DFT results

At the r²SCAN level, barium platinate (BaPtO3) in P63mc shows a bulk modulus of 71 GPa.
According to r²SCAN with the gap of HSE06, with independent particles, BaSrMgWO6 in F-43m has a highest principal refractive index at 532 nm of 2.12.
At the r²SCAN with the gap of HSE06, with independent particles level, orthorhombic bismuth tantalate (gap: HSE06, wavelength: 1550, height: 310) shows a highest principal refractive index at 1550 nm of 2.25.
At the HSE level, TlSrCl3 in Pnma shows a computed band gap of 5.22 eV.
At the r²SCAN level, the (302) face of pyrite-type magnesium ditelluride shows a surface energy of 0.42 J/m2.
At the r²SCAN level, the (100) surface of MgCd3Te4 in Amm2 shows a surface energy of 0.30 J/m2.
According to phonons alone in r²SCAN, at 300 K, ordered Zr0.25Ti0.75N in Pm-3m has a mean free path of electrons at 300 K in r2SCAN, with any correction for spin-orbit coupling of 2.9 nm and a phonon-limited resistivity at 300 K in r2SCAN, with any correction for spin-orbit coupling of 22.44 μΩ cm.
According to ensemble Monte Carlo (on r²SCAN's valleys corrected by HSE06), SiS2 in P21/c has a drift velocity of electrons at 100 kV/cm of 0.86 10⁷ cm/s.
At the MPB, on r²SCAN with the gap of HSE06 level, Ge7Si25 in P1 (remark: the shortest wavelength that was tried) shows a shortest wavelength at which a waveguide's dispersion is anomalous of 1276 nm.
According to r²SCAN, the (01-18) face of ThZr2Co9 in R-3m has a surface energy of 2.11 J/m2.
At the r²SCAN level, CaAgF4 in I4/mcm (remark: without scattering by spins) shows a lattice thermal conductivity along a at 300 K by the Boltzmann equation in r2SCAN of 3.74 W/(m K), a lattice thermal conductivity along b at 300 K by the Boltzmann equation in r2SCAN of 3.74 W/(m K), a lattice thermal conductivity along c at 300 K by the Boltzmann equation in r2SCAN of 4.72 W/(m K), a mean lattice thermal conductivity with one isotope of each element at 300 K by the Boltzmann equation in r2SCAN of 4.07 W/(m K) and a lattice thermal conductivity in its best direction at 300 K by the Boltzmann equation in r2SCAN of 4.72 W/(m K).
According to r²SCAN, SrPd5 in P6/mmm has a formation energy of -0.38 eV/atom.
According to r²SCAN, α-Al2O3 in R-3c has a lowest optical vibration of 306 cm⁻¹ and a width of negative permittivity between 770 and 1250 cm⁻¹ of 107.2 cm⁻¹.
At the Boltzmann equation in the hybrid HSE06 level, Rb2Mn3O4 in Ibam (temperature: 300) (remark: without scattering by spins) shows a mean lattice thermal conductivity in HSE06 at 300 K of 1.37 W/(m K), a lattice thermal conductivity in its worst direction at 300 K by the Boltzmann equation in HSE06 of 0.99 W/(m K) and a ratio of the best direction's lattice thermal conductivity to the worst's at 300 K by the Boltzmann equation in HSE06 of 1.90.
At the r²SCAN level, NiZnAl4 in P4/mmm shows a shear modulus of 59 GPa and a Young's modulus of 147 GPa.
At the r²SCAN, from the Fermi surface level, Zr3GeN2 in P63/mmc shows a mean plasma frequency of 4.12 eV.
At the r²SCAN+rVV10 level, Cs2In4O7 in P-31m shows a computed band gap of 2.13 eV.
According to r²SCAN, Ca2Mg2As2O in I4/mmm has a density-of-states mass of the electrons of 0.35 mₑ, a density-of-states mass of the holes of 1.67 mₑ, an electrons' least distance to the next band, among the states near their edge of 0.89 eV, an electron mass in the lightest direction of 0.18 mₑ, an electron mass in the heaviest direction of 1.56 mₑ and a distance from the electrons' edge to the other spin's of 0.00 eV.
According to r²SCAN, with HSE06's ε∞, CdNpO4 in C2/m has a static dielectric constant of 20.9.
At the r²SCAN level, the (010) face of YGa3N4 in Cm shows an ionization energy of 4.37 eV.
At the r²SCAN+U level, CaCu2O3 in Pmmn shows a formation energy of -1.62 eV/atom.
At the r²SCAN level, Zr4CN3 in R-3m shows a bulk modulus of 253 GPa.
At the r²SCAN level, the (001) face of ZrWMo in Imma shows a surface energy of 3.07 J/m2.
According to HSEsol, CsMgP in P4/nmm has a net magnetic moment of 0.00 μB/atom.